At the DFT (r2SCAN) level, BaPtO2 (Cmcm) shows a distance to the next valence band of 0.48 eV.
At the DFT (r2SCAN) level, SrPt2ZnGa2 (P-3m1) shows a wavelength (dip in reflectance) of 450 nm and a reflectance (dip in reflectance) of 40 %.
At the r2SCAN+U level, DyFeTeO6 (P-31c) (remark: 4f levels left out) shows an energy above hull of 2 meV/atom, a density of 6.56 g/cm³, a net moment without 4f moments of 0.00 μB per formula unit and a formation energy with spin-orbit coupling of -2.198 eV/atom.
According to hybrid DFT (HSE06), CsC2N2I3 (Pmmn) has a theoretical least direct gap of 4.53 eV, a theoretical band gap with spin-orbit coupling of 4.10 eV and a theoretical least direct gap with spin-orbit coupling of 4.31 eV.
According to DFT (r2SCAN), NaTcRhP2 (I-4m2) has an absorption of a small sphere in water (400 to 700 nm) of 16 μm²/μm³ and an absorption of a small sphere in water (700 to 1350 nm) of 6.9 μm²/μm³.
At the r2SCAN+rVV10 level, Cs3CdBr5 (I4/mcm) shows a hole mass (in the ab plane) of 3.7 m_e and a hole mass (along c) of 19 m_e.
According to DFT (r2SCAN), Tl3Pb4 (I4/mmm) has a mean Bader basin volume (Tl) of 30.7 Å³ and a mean Bader basin volume (Pb) of 31.1 Å³.
At the r2SCAN + spin-orbit coupling level, BiSe2 (C2/m) shows a valence spin splitting of 0.00 meV, a valence spin splitting coefficient α of 0.00 eV Å, a conduction spin splitting of 0.00 meV and a conduction spin splitting coefficient α of 0.00 eV Å.